Computed values

BiMgCdAlTe2 (Imm2); HSE; calculated smallest direct gap 0.68 eV